1. Na₂CrF₄ (No. 14): PBEsol largest single-site spin moment (m_max) 3.170 μ_B
2. Ra₂LaOsO₆ (No. 225), (110)-oriented surface, film thickness 6.1 Å: r²SCAN (remark: not the ground state) largest single-site spin moment (m_max) 1.384 μ_B
3. NaNpCO₅ (No. 31), (100)-oriented surface, film thickness 4.9 Å: HSEsol largest single-site spin moment (m_max) 1.498 μ_B
4. orthorhombic BeSiN₂ (No. 33), Sb dopant on a Be site (Sb(Be)), sublattice concentration 1/8: r²SCAN (remark: doubtful: differences from other cells or methods may come from unequal k-meshes, smearings or other settings) largest single-site spin moment (m_max) 0.171 μ_B
5. ZnCr₂SnO₆ (No. 146): PBEsol largest single-site spin moment (m_max) 2.528 μ_B
6. AgFeZr₂F₁₁ (No. 12): optPBE-vdW largest single-site spin moment (m_max) 3.672 μ_B
7. scheelite-type NdAsO₄, (001)-oriented surface, film thickness 5.7 Å: HSE06 largest single-site spin moment (m_max) 2.896 μ_B
8. NiGeO₃ (No. 148), (0001)-oriented surface, film thickness 9.1 Å: PBEsol largest single-site spin moment (m_max) 1.567 μ_B
9. Cr₄SnS₈ (No. 216): HSEsol largest single-site spin moment (m_max) 2.978 μ_B
10. CaCuPtO₄ (No. 74), Cl dopant on an O site (Cl(O)) (4-fold site), sublattice concentration 1/16: r²SCAN largest single-site spin moment (m_max) 0.525 μ_B
11. CeCrS3 (Pnma), (010) surface, 3.7 Å film: PBEsol largest single-site spin moment (m_max) 1.923 μ_B
12. Cu2RuBr6 (R-3): HSE06 largest single-site spin moment (m_max) 0.833 μ_B
13. Y₂MnZrS₆ (No. 146), neutral Zr-on-Y antisite defect (Zr(Y)) (site 2 of 2), periodic cell with 30 atoms: r²SCAN largest single-site spin moment (m_max) 4.420 μ_B
14. PdCuP₂O₇ (No. 5), F dopant on an O site (F(O)) (site 3 of 4), sublattice concentration 1/21: PBEsol (remark: not the ground state) largest single-site spin moment (m_max) 0.554 μ_B
15. orthorhombic CuGeO₃, P dopant on an O site (P(O)) (3-fold site), sublattice concentration 1/24: mBEEF (remark: not the ground state) largest single-site spin moment (m_max) 0.718 μ_B
16. CaV₂O₅ (No. 11): r2SCAN+rVV10 largest single-site spin moment (m_max) 0.765 μ_B
17. LaMnSbO₆ (No. 149), (11-20)-oriented surface, film thickness 5.1 Å: HSE06 largest single-site spin moment (m_max) 2.529 μ_B
18. Gd₃CuO₆ (No. 2), (110)-oriented surface, film thickness 11.8 Å: PBEsol largest single-site spin moment (m_max) 6.839 μ_B
19. Mn₂ZrWO₈ (No. 65), (010)-oriented surface, film thickness 10.5 Å: optB88-vdW (remark: not the ground state) largest single-site spin moment (m_max) 3.611 μ_B
20. CoNiZnGe (No. 216), (110)-oriented surface, film thickness 6.0 Å: r²SCAN largest single-site spin moment (m_max) 1.480 μ_B
21. InGa4AsSb4 (Cm), neutral Ga vacancy (site 2 of 4), 30-atom cell: PBEsol0 largest single-site spin moment (m_max) 0.155 μ_B
22. stannite Cu₂FeSnS₄: r²SCAN (remark: not the ground state) largest single-site spin moment (m_max) 3.316 μ_B
23. CaMoSiO₅ (No. 15): MS0 largest single-site spin moment (m_max) 1.739 μ_B
24. KY₂MnO₅ (No. 71): HISS largest single-site spin moment (m_max) 3.392 μ_B
25. KCr₅Se₈ (No. 12): r²SCAN largest single-site spin moment (m_max) 3.069 μ_B
26. MoO2 (Fm-3m): HISS largest single-site spin moment (m_max) 1.478 μ_B
27. MnSbS₂Cl (No. 62), (010)-oriented surface, film thickness 3.8 Å: sX-LDA (remark: not the ground state) largest single-site spin moment (m_max) 4.696 μ_B
28. In₂GaBP₄ (No. 6), neutral Li interstitial (Liᵢ), periodic cell with 32 atoms: RS-DDH largest single-site spin moment (m_max) 0.215 μ_B
29. Ba₃FeO₄ (No. 167): AM05+U largest single-site spin moment (m_max) 3.664 μ_B
30. Li₂CrO₂F (No. 164): TASK (remark: not the ground state) largest single-site spin moment (m_max) 3.073 μ_B
31. K₄IrO₄ (No. 12), N dopant on an O site (N(O)), sublattice concentration 1/16: HSE06 (remark: doubtful: two programs disagree under PBEsol) largest single-site spin moment (m_max) 1.430 μ_B
32. PdCoGe (P-62m), Mn substituting for Co, 1 in 9: SOGGA (remark: not the ground state) largest single-site spin moment (m_max) 3.784 μ_B